First-principles data

Al₃CuPd₂La₃ (space group P31m, No. 157), yttrium replacing lanthanum, 1 in 9
functional: DFT (PBEsol)
substitution energy: -0.22 eV

La4PoTe3 (space group Pm-3m), Bi substituting for Po, 1 in 4
functional: hybrid DFT (HSE06)
remark: doubtful
substitution energy: 0.25 eV

BiIrSe (space group P2₁3, No. 198), lead replacing bismuth, 1 in 8
functional: hybrid DFT (HSE06)
remark: doubtful: it includes the strain energy of another functional's geometry
substitution energy: 0.99 eV

BiSrLi (space group P4/nmm, No. 129), cadmium replacing lithium, 1 in 8
functional: DFT (r2SCAN)
substitution energy: 1.42 eV

Y2ScAlN4 (space group C2/m), La substituting for Y, 1 in 8
functional: BEEF-vdW
remark: doubtful: it includes the strain energy of another functional's geometry
substitution energy: 1.31 eV

AlInSc₂N₄ (space group Cmmm, No. 65), magnesium replacing aluminum, 1 in 6
functional: optB86b-vdW
remark: doubtful: it includes the strain energy of another functional's geometry
substitution energy: 1.21 eV

RuN2 (space group Pnnm), B substituting for N, 1 in 16
functional: DFT (PBEsol)
substitution energy: 0.32 eV

In₂Y₆N (space group Fm3̄m, No. 225), germanium replacing indium, 1 in 8
functional: hybrid DFT (HSE06)
remark: doubtful
substitution energy: 0.25 eV